Calculated properties

Crystal & Symmetry & System & Functional & Voronoi spin population of the atom [electrons] \\
\hline
monoclinic hafnia & P2$_{1}$/c & defect pair of a N-for-O substitution and a Ca-for-Hf substitution, charge +2, spin 1/2, on the O site with 3 Hf at a mean 2.08 Å, about C1 symmetry, nucleus: Hf with 6 O at 2.01 to 2.24 Å, 3.14 Å from the atom with the most spin & r²SCAN on HSE06 geometries & 0.010 \\